Calculated properties

PBEsol predicts that In6AlP4As3 (R3m) (+1% uniaxial strain along [0001], other dimensions held) has a mean nearest-neighbor separation of 2.540 Å, a minimum distance from Al to its nearest neighbors of 2.373 Å and a d_max from Al to its first coordination shell of 2.501 Å. PBEsol predicts that InScAl4N6 (P3m1) (using the InGaAl4N6 cell parameters) has a mean nearest-neighbor separation of 1.901 Å and a ⟨d⟩ from the Sc site to its 4 NNs of 2.018 Å. r2SCAN gives In4GaSc3N8 (P3m1) (on the lattice of In4GaAl3N8) a mean nearest-neighbor separation of 2.017 Å and a ⟨d⟩ from the Sc site to its 4 NNs of 2.024 Å. PBE predicts that La5YO9 (P3m1) ([0001], [1-100] shear strain component = +6.75%) has a mean nearest-neighbor separation of 2.386 Å, a minimum distance from La to its nearest neighbors of 2.339 Å and a d_max from La to its first coordination shell of 2.920 Å. PBEsol predicts that ZnTlGaO4 (R3m) (+2.25% (10-10) biaxial strain, out-of-plane dimension fixed) has a mean nearest-neighbor separation of 2.030 Å, a minimum distance from Ga to its nearest neighbors of 1.967 Å and a d_max from Ga to its first coordination shell of 1.989 Å. PBE predicts that BaMgTe4 (P2_1/c) (using the CaMgTe4 cell parameters) has a mean nearest-neighbor separation of 2.851 Å and a ⟨d⟩ from the Ba site to its 6 NNs of 3.358 Å. r2SCAN gives Ba2CoMoO6 (Fm-3m) (+2% (001) biaxial strain, out-of-plane dimension fixed) (remark: doubtful: the cells may differ in a second way, such as a distortion that only some of them made, so their differences needn't come from the stated change) a mean nearest-neighbor separation of 2.145 Å, a minimum distance from Mo to its nearest neighbors of 1.940 Å and a d_max from Mo to its first coordination shell of 1.964 Å. r2SCAN predicts that La2ScAlO6 (P4/mmm) (using the La2LuAlO6 cell parameters) has a mean nearest-neighbor separation of 2.121 Å and a ⟨d⟩ from the Sc site to its 6 NNs of 2.058 Å. PBEsol predicts that CrHf4NbN6 (P-3m1) (under uniaxial strain of +2.4% in the [0001] direction, other dimensions fixed) has a mean nearest-neighbor separation of 2.201 Å, a minimum distance from Nb to its nearest neighbors of 2.246 Å and a d_max from Nb to its first coordination shell of 2.246 Å. PBE gives YGaAl2N4 (P3m1) (using the InGaAl2N4 cell parameters) a mean nearest-neighbor separation of 1.935 Å and a ⟨d⟩ from the Y site to its 4 NNs of 2.161 Å. PBE predicts that CdZnTe2 (P3m1) (+1.5% biaxial strain in the (0001) plane, other dimensions held) has a mean nearest-neighbor separation of 2.752 Å, a minimum distance from Te to its nearest neighbors of 2.696 Å and a d_max from Te to its first coordination shell of 2.877 Å. PBE gives ordered Sn0.5Si0.5C (P-4m2) (using the GeSiC2 cell parameters) a mean nearest-neighbor separation of 1.896 Å and a ⟨d⟩ from the Sn site to its 4 NNs of 2.060 Å. r2SCAN gives GaBPAs (P3m1) (-2.4% biaxial strain in the (0001) plane, other dimensions held) a mean nearest-neighbor separation of 2.136 Å, a minimum distance from P to its nearest neighbors of 2.103 Å and a d_max from P to its first coordination shell of 2.316 Å. PBEsol gives wurtzite ZnSe (+2% (0001) biaxial strain, out-of-plane dimension fixed) a mean nearest-neighbor separation of 2.464 Å, a minimum distance from Zn to its nearest neighbors of 2.464 Å and a d_max from Zn to its first coordination shell of 2.473 Å. PBEsol gives Ca2MnFeSi2 (P-4m2) ([001], [100] shear strain component = +4.5%) a mean nearest-neighbor separation of 2.532 Å, a minimum distance from Ca to its nearest neighbors of 2.942 Å and a d_max from Ca to its first coordination shell of 3.158 Å. r2SCAN gives HfGeO4 (C2/m) (using the HfTiO4 cell parameters) a mean nearest-neighbor separation of 1.835 Å and a d_avg (Ge site to first-shell neighbours) of 1.998 Å. PBEsol predicts that Co2Ni2GeSi3 (Pm) (on the lattice of Co2Pt2GeSi3) has a mean nearest-neighbor separation of 2.337 Å and a ⟨d⟩ from the Ni site to its 10 NNs of 2.606 Å. PBEsol predicts that ordered Mg0.5Zn0.5O (C2/m) (+3% (001) biaxial strain, out-of-plane dimension fixed) has a mean nearest-neighbor separation of 2.120 Å, a minimum distance from Mg to its nearest neighbors of 2.110 Å and a d_max from Mg to its first coordination shell of 2.170 Å. PBE gives TaVO5 (P2_1/m) (using the TaNbO5 cell parameters) a mean nearest-neighbor separation of 1.831 Å. PBE predicts that TaNbN2 (P-6) (-4.5% uniaxial strain along [0001], other dimensions held) has a mean nearest-neighbor separation of 2.072 Å, a minimum distance from Ta to its nearest neighbors of 2.040 Å and a d_max from Ta to its first coordination shell of 2.128 Å. PBE predicts that a 2D form of MgP2ZrS6 (using the MgP2TiS6 cell parameters) has a mean nearest-neighbor separation of 2.190 Å, an out-of-plane distance between the outermost atoms of 3.230 Å and a ⟨d⟩ from the Zr site to its 6 NNs of 2.617 Å. PBEsol predicts that CoPb3S4 (Cmmm) (using the SnPb3S4 cell parameters) has a mean nearest-neighbor separation of 2.726 Å and a ⟨d⟩ from the Co site to its 6 NNs of 2.684 Å. PBEsol predicts that PtCo5Si3 (Amm2) (using the PtPd5Si3 cell parameters) has a mean nearest-neighbor separation of 2.378 Å and a d_avg (Co site to first-shell neighbours) of 2.682 Å. PBEsol gives Zr4VCr2N7 (C2/m) (using the Nb4VCr2N7 cell parameters) a mean nearest-neighbor separation of 2.075 Å and a ⟨d⟩ from the Zr site to its 6 NNs of 2.158 Å. PBE predicts that Ge2InSbTe5 (Cm) (+4.5% (100) biaxial strain, out-of-plane dimension fixed) has a mean nearest-neighbor separation of 2.808 Å, a minimum distance from Ge to its nearest neighbors of 2.743 Å and a d_max from Ge to its first coordination shell of 3.566 Å. PBEsol gives MoCo2 (Fd-3m) (using the NbCo2 cell parameters) a mean nearest-neighbor separation of 2.481 Å and a ⟨d⟩ from the Mo site to its 16 NNs of 2.782 Å. PBEsol gives Ru2Ni2CuAl5 (P2/m) (under uniaxial strain of +2.4% in the [001] direction, other dimensions fixed) a mean nearest-neighbor separation of 2.533 Å, a minimum distance from Al to its nearest neighbors of 2.499 Å and a d_max from Al to its first coordination shell of 3.166 Å. PBE predicts that Fe3O5 (Amm2) ([010], [100] shear strain component = +4.5%) has a mean nearest-neighbor separation of 1.881 Å, a minimum distance from O to its nearest neighbors of 1.822 Å and a d_max from O to its first coordination shell of 2.115 Å. PBE predicts that SiGe (Cm) (+3% biaxial strain in the (001) plane, other dimensions held) has a mean nearest-neighbor separation of 2.448 Å, a minimum distance from Si to its nearest neighbors of 2.415 Å and a d_max from Si to its first coordination shell of 2.500 Å. PBEsol predicts that MgZn3O4 (P3m1) (+1% biaxial strain in the (11-20) plane, other dimensions held) has a mean nearest-neighbor separation of 1.986 Å, a minimum distance from Mg to its nearest neighbors of 1.975 Å and a d_max from Mg to its first coordination shell of 2.000 Å. PBE gives CoTi2Al (R3m) (using the CoCu2Al cell parameters) a mean nearest-neighbor separation of 2.462 Å and a ⟨d⟩ from the Ti site to its 12 NNs of 2.635 Å. PBEsol gives ordered Ga0.5Al0.5N (R-3m) (using the ScAlN2 cell parameters) a mean nearest-neighbor separation of 2.122 Å and a ⟨d⟩ from the Ga site to its 6 NNs of 2.165 Å.